product complex of the vapor-phase ligand redistribution MoO$_2$Cl$_2$ + Zn(C$_2$H$_5$)$_2$ → MoO$_2$(C$_2$H$_5$)Cl + Zn(C$_2$H$_5$)Cl, singlet; ωB97X-D3(BJ); length of the Mo–Cl bond that is cleaved in the reaction 2.78 Å; Mayer bond index of the Mo-Cl bond that the reaction cleaves 0.40; length of the Zn–C bond that is cleaved in the reaction 4.11 Å; Mayer bond index of the Zn-C bond that the reaction cleaves 0.00; distance between the Mo and C atoms that become bonded in the reaction 2.10 Å; bond order (Mayer) of the Mo–C bond formed on going from reactants to products 1.06
gas-phase reaction Si(CH3)3(N(CH3)2) + Si(CH3)(OSiH3)3 → Si(CH3)4 + Si(OSiH3)3(N(CH3)2), second reactant: a molecular model of a methyl; surface modeled: a low-k organosilicate; ωB97X-D3(BJ); 298 K reaction entropy at 1 bar -8.8 J/(mol K); zero-point energy correction to the reaction enthalpy -0.2 kJ mol⁻¹